DFT results

PET-OMat-S (machine-learned potential) gives Al1 Ir1 Mg1 Rh1 (F-43m, cubic) a V/N of 14.2 Å³/atom. GGA-PBEsol gives Pb_Se (site 2 of 2) in 2H ε-gallium monoselenide (on 1 of 16 sublattice sites) (remark: doubtful: it includes the strain energy of another functional's geometry) a substitution energy of 2.51 eV. GGA-PBEsol predicts that a (110) slab of Al7 Ti3 (C2/m, monoclinic) (11.2 Å thick) has a γ_surf of 1.89 J/m^2. r²SCAN predicts that Ni4 Pd1 Pt3 (P4mm, tetragonal) has a V/N of 13.0 Å³/atom. SG4 predicts that a neutral Sn vacancy in HfSnS2 (R-3m) (36-atom cell, from the pure elements) (remark: doubtful: it includes the strain energy of another functional's geometry) has a ΔE_f of 0.33 eV. GGA-PBEsol gives the (110) surface of Sc5Co4Cu (P4/mmm) (6.5 Å film) a workfunction of 3.90 eV. r²SCAN gives C1 Si11 (P3m1, trigonal) an electronic DOS in a window of about ±0.4 eV centered on the Fermi energy of 0.060 states/eV per atom. PET-OMAD-S (machine-learned potential) gives ScAgTiSe4 (Imma) an E_f of -1.08 eV atom⁻¹. r²SCAN gives the (100) surface of Ti3Pt3Ge2Si (Imm2) (4.2 Å film) a conduction band minimum below the vacuum level of 4.10 eV. r2SCAN+rVV10 gives a (110) slab of Ag1 Pd1 Y2 (P4/mmm, tetragonal) (5.0 Å thick) an electronic DOS in a window of about ±0.2 eV centered on the Fermi energy of 0.932 states/eV per atom. r2SCAN+D3(BJ) predicts that a freestanding sheet of Ge1 S1 Se3 Sn1 (Cm, monoclinic) (1-layer-thick film) has a cleaving energy of 0.32 J/m^2. r²SCAN predicts that neutral V_Ru (site 1 of 2) in O8 Ru3 Ti1 (P2/m, monoclinic) (48 atoms/cell) has an electronic DOS in a window of about ±0.4 eV centered on the Fermi energy of 0.513 states/eV per atom. r2SCAN+rVV10 predicts that Co_Cu in stannite copper zinc tin selenide (on 1 of 8 sublattice sites) (remark: doubtful: the moment doesn't fit the electron count, so bands are partly filled on this k-mesh) has a M_tot per cell of 2.445 Bohr magnetons and a max. atomic spin moment m_s of 2.236 Bohr magnetons. HSE gives a (101) slab of Cr1 V8 (I4/mmm, tetragonal) (11.1 Å thick) an electronic DOS in a window of about ±0.2 eV centered on the Fermi energy of 0.958 states/eV per atom. r2SCAN-L predicts that Nb_V (13-fold site) in V₂P (divanadium phosphide) (Pnma, orthorhombic) (x_Nb = 6.25%) has an electronic DOS in a window of about ±0.4 eV centered on the Fermi energy of 0.800 states/eV per atom. HSE predicts that a (010) slab of Ga1 In1 P1 Sb1 (Cm, monoclinic) (10.6 Å thick) has a calculated VBM–CBM gap of 1.35 eV. r²SCAN predicts that neutral V_Mg (12-fold site) in C14 Laves phase BaMg₂ (36 atoms/cell) has an electronic DOS in a window of about ±0.4 eV centered on the Fermi energy of 0.779 states/eV per atom. HSE predicts that neutral V_Cu (site 1 of 3) in Cu9 Y1 Zr2 (R-3m, rhombohedral) (relative to the pure elements, supercell of 36 atoms) (remark: doubtful: it includes the strain energy of another functional's geometry) has a ΔE_f of 2.03 eV. HISS gives a (001) slab of Pb1 Se2 Sn1 (Cmmm, orthorhombic) (15.1 Å thick) a conduction band minimum below the vacuum level of 3.62 eV. r²SCAN gives Si_C (site 5 of 5) in C5 Nb9 Ta1 (P3m1, trigonal) (x_Si = 20%) an electronic DOS in a window of about ±0.4 eV centered on the Fermi energy of 0.479 states/eV per atom. GGA-PBEsol predicts that Br substituting for O in delafossite CuAlO2 (R-3m) (1 in 14) has a substitution energy of 6.37 eV. SevenNet-0 (machine-learned potential) gives a neutral F interstitial in In4GaAl2As7 (R3m) (42-atom cell, from the pure elements) a ΔE_f of -2.14 eV. r²SCAN predicts that a (100) slab of Mo4 Nb1 (I4/m, tetragonal) (10.6 Å thick) has an electronic DOS in a window of about ±0.2 eV centered on the Fermi energy of 0.868 states/eV per atom. HSE predicts that a (10-10) slab of Br6 Co1 Cs2 Sc1 (P-3m1, trigonal) (6.6 Å thick) has a conduction band minimum below the vacuum level of 1.98 eV.